Calculated properties

Calculations on S on Ge's site in diamond-cubic Ge (Fd-3m) (net spin 0 μB at charge +2 and 1 μB at charge +1) with r2SCAN (remark: such values missed their lab check) yield an E_rel (q = +2, from the q = +1 geometry) of 0.02 eV, a dimensionless Huang–Rhys coupling constant S for the defect relaxing in charge state +2 from its charge +1 geometry of 0.99, an effective phonon energy ħΩ in charge state +2, along the +2/+1 configuration coordinate of 20 meV, an E_rel (q = +1, from the q = +2 geometry) of 0.02 eV, a dimensionless Huang–Rhys coupling constant S for the defect relaxing in charge state +1 from its charge +2 geometry of 0.96 and an effective phonon energy ħΩ in charge state +1, along the +2/+1 configuration coordinate of 20 meV.

With HSE06, we obtain for an As substitutional on N in beta-trisilicon tetranitride (P6₃/m) (3-fold Si-coordinated N site, mean distance 1.74 Å, total magnetic moment 1 μB for q = +1 and 0 μB for q = 0, metastable configuration for q = +1) (remark: one charge is never the lowest (negative U); such values missed their lab check) an E_rel (q = +1, from the q = 0 geometry) of 0.99 eV, a dimensionless Huang–Rhys coupling constant S for the defect relaxing in charge state +1 from its charge 0 geometry of 20, an effective phonon energy ħΩ in charge state +1, along the +1/0 configuration coordinate of 42 meV, an E_rel (q = 0, from the q = +1 geometry) of 1.44 eV, a dimensionless Huang–Rhys coupling constant S for the defect relaxing in charge state 0 from its charge +1 geometry of 28 and an effective phonon energy ħΩ in charge state 0, along the +1/0 configuration coordinate of 47 meV.

Calculations on an As substitutional on O in β-gallia (3-fold Ga-coordinated O site, mean distance 1.87 Å, total magnetic moment 0 μB for q = +1 and 1 μB for q = 0, metastable configuration for q = 0) with DD-r²SCAN (remark: one charge is never the lowest (negative U); from an extrapolated curve; such values missed their lab check) yield an E_rel (q = 0, from the q = +1 geometry) of 1.86 eV and a dimensionless Huang–Rhys coupling constant S for the defect relaxing in charge state 0 from its charge +1 geometry of 54.

Calculations on an Ag interstitial in 4H-carborundum (total magnetization (μB): 1 for q = +2, 0 for q = +1, metastable minimum for q = +1) with r2SCAN (remark: such values missed their lab check) yield an E_rel (q = +2, from the q = +1 geometry) of 0.26 eV, a dimensionless Huang–Rhys coupling constant S for the defect relaxing in charge state +2 from its charge +1 geometry of 4.0, an effective phonon energy ħΩ in charge state +2, along the +2/+1 configuration coordinate of 54 meV, an E_rel (q = +1, from the q = +2 geometry) of 0.27 eV, a dimensionless Huang–Rhys coupling constant S for the defect relaxing in charge state +1 from its charge +2 geometry of 4.0 and an effective phonon energy ħΩ in charge state +1, along the +2/+1 configuration coordinate of 55 meV.

Calculations on interstitial Ga in InGaZnO₄ (indium gallium zinc oxide) (P2/m) (ordered cations, spin moment of 0 μB in the +3 charge state and 1 μB in the +2 charge state, with the +3 state in a metastable geometry) with HISS (remark: the same atoms are lower as another defect; one charge is never the lowest (negative U); such values missed their lab check) yield an E_rel (q = +3, from the q = +2 geometry) of 1.30 eV, a dimensionless Huang–Rhys coupling constant S for the defect relaxing in charge state +3 from its charge +2 geometry of 34, an effective phonon energy ħΩ in charge state +3, along the +3/+2 configuration coordinate of 35 meV, an effective phonon energy ħΩ in charge state +2, along the +3/+2 configuration coordinate of 35 meV and an emission FWHM at 0 K for hole capture in charge state +2 of 0.55 eV.

Calculations on a vacant O site next to a B substitutional on Si in α-quartz silicon dioxide (P3₂21) (total magnetization (μB): 0 for q = +1, 1 for q = 0, metastable minimum for q = +1) with HISS (remark: such values missed their lab check) yield an E_rel (q = +1, from the q = 0 geometry) of 2.35 eV, a dimensionless Huang–Rhys coupling constant S for the defect relaxing in charge state +1 from its charge 0 geometry of 59, an effective phonon energy ħΩ in charge state +1, along the +1/0 configuration coordinate of 36 meV, an E_rel (q = 0, from the q = +1 geometry) of 3.08 eV, a dimensionless Huang–Rhys coupling constant S for the defect relaxing in charge state 0 from its charge +1 geometry of 57 and an effective phonon energy ħΩ in charge state 0, along the +1/0 configuration coordinate of 51 meV.

Calculations on Nb on a lattice site in Si (elemental silicon) (μ_tot(q = +1) = 0 μB, μ_tot(q = 0) = 1 μB) with HSE06 (remark: such values missed their lab check) yield an E_rel (q = +1, from the q = 0 geometry) of 0.35 eV and an E_rel (q = 0, from the q = +1 geometry) of 0.31 eV.

With HSE06, we obtain for Ir on Al's site in alpha-Al2O3 (R-3c) (net spin 2 μB at charge +2 and 1 μB at charge +1) (remark: such values missed their lab check) an E_rel (q = +2, from the q = +1 geometry) of 0.97 eV, a dimensionless Huang–Rhys coupling constant S for the defect relaxing in charge state +2 from its charge +1 geometry of 12, an effective phonon energy ħΩ in charge state +2, along the +2/+1 configuration coordinate of 70 meV, an E_rel (q = +1, from the q = +2 geometry) of 1.01 eV, a dimensionless Huang–Rhys coupling constant S for the defect relaxing in charge state +1 from its charge +2 geometry of 12 and an effective phonon energy ħΩ in charge state +1, along the +2/+1 configuration coordinate of 70 meV.

Calculations on a vacant O site next to a Zr substitutional on Hf in monoclinic hafnium dioxide (P2₁/c) (oxygen site having 4 hafnium neighbours, mean distance 2.20 Å, excess of spin-up over spin-down worth 0 μB at charge 0 and 1 μB at charge -1) with HSE06 (remark: such values missed their lab check) yield an E_rel (q = 0, from the q = -1 geometry) of 0.81 eV, a dimensionless Huang–Rhys coupling constant S for the defect relaxing in charge state 0 from its charge -1 geometry of 19, an effective phonon energy ħΩ in charge state 0, along the 0/-1 configuration coordinate of 33 meV, an E_rel (q = -1, from the q = 0 geometry) of 0.73 eV, a dimensionless Huang–Rhys coupling constant S for the defect relaxing in charge state -1 from its charge 0 geometry of 17 and an effective phonon energy ħΩ in charge state -1, along the 0/-1 configuration coordinate of 32 meV.

With DD-r²SCAN, we obtain for a vacant N site in GaN (gallium(III) nitride) (μ_tot(q = +1) = 0 μB, μ_tot(q = 0) = 1 μB) (remark: from an extrapolated curve; such values missed their lab check) an E_rel (q = 0, from the q = +1 geometry) of 0.72 eV and a dimensionless Huang–Rhys coupling constant S for the defect relaxing in charge state 0 from its charge +1 geometry of 25.

With HISS, we obtain for a Re substitutional on Zr in monoclinic zirconium oxide (μ_tot(q = +1) = 2 μB, μ_tot(q = 0) = 3 μB) (remark: a lower electronic state was found; such values missed their lab check) an E_rel (q = +1, from the q = 0 geometry) of 1.48 eV, a dimensionless Huang–Rhys coupling constant S for the defect relaxing in charge state +1 from its charge 0 geometry of 37, an effective phonon energy ħΩ in charge state +1, along the +1/0 configuration coordinate of 35 meV, an E_rel (q = 0, from the q = +1 geometry) of 1.82 eV, a dimensionless Huang–Rhys coupling constant S for the defect relaxing in charge state 0 from its charge +1 geometry of 63 and an effective phonon energy ħΩ in charge state 0, along the +1/0 configuration coordinate of 26 meV.

With DD-r²SCAN, we obtain for a Cu substitutional on In in bixbyite indium sesquioxide (indium site having 6 oxygen neighbours, mean distance 2.18 Å, excess of spin-up over spin-down worth 3 μB at charge +1 and 2 μB at charge 0) (remark: the spin is unsure; from an extrapolated curve; such values missed their lab check) an E_rel (q = +1, from the q = 0 geometry) of 0.91 eV and a dimensionless Huang–Rhys coupling constant S for the defect relaxing in charge state +1 from its charge 0 geometry of 30.

Calculations on a Co substitutional on Si in zinc-blende SiGe (F4̄3m) (atomically ordered alloy, net magnetization 2 μB/cell (q = -1), 3 μB/cell (q = -2)) with DD-r²SCAN (remark: such values missed their lab check) yield an E_rel (q = -1, from the q = -2 geometry) of 0.08 eV, a dimensionless Huang–Rhys coupling constant S for the defect relaxing in charge state -1 from its charge -2 geometry of 5.6, an effective phonon energy ħΩ in charge state -1, along the -1/-2 configuration coordinate of 14 meV, an E_rel (q = -2, from the q = -1 geometry) of 0.09 eV, a dimensionless Huang–Rhys coupling constant S for the defect relaxing in charge state -2 from its charge -1 geometry of 6.1 and an effective phonon energy ħΩ in charge state -2, along the -1/-2 configuration coordinate of 14 meV.

Calculations on a W substitutional on Hf in HfZrO₄ (hafnium zirconate) (Pc) (μ_tot(q = -1) = 3 μB, μ_tot(q = -2) = 2 μB) with r2SCAN (remark: one charge is never the lowest (negative U); from an extrapolated curve; such values missed their lab check) yield an E_rel (q = -2, from the q = -1 geometry) of 1.02 eV and a dimensionless Huang–Rhys coupling constant S for the defect relaxing in charge state -2 from its charge -1 geometry of 37.

With HSE06, we obtain for Be on a lattice site in C (carbon) (Fd3̄m) (μ_tot(q = -1) = 1 μB, μ_tot(q = -2) = 0 μB) (remark: such values missed their lab check) an E_rel (q = -1, from the q = -2 geometry) of 0.32 eV, a dimensionless Huang–Rhys coupling constant S for the defect relaxing in charge state -1 from its charge -2 geometry of 3.0, an effective phonon energy ħΩ in charge state -1, along the -1/-2 configuration coordinate of 106 meV, an E_rel (q = -2, from the q = -1 geometry) of 0.36 eV, a dimensionless Huang–Rhys coupling constant S for the defect relaxing in charge state -2 from its charge -1 geometry of 2.8 and an effective phonon energy ħΩ in charge state -2, along the -1/-2 configuration coordinate of 129 meV.